DFT results

Crystal  Symmetry  Theory  Remark  Alloy formation enthalpy from the Fm-3m parent compounds K$_2$NiF$_6$ and Na$_2$NiF$_6$ [meV/atom]
KNaNiF$_6$  F-43m  PBE  doubtful: the cell and its end members may not have kept one structure  11.07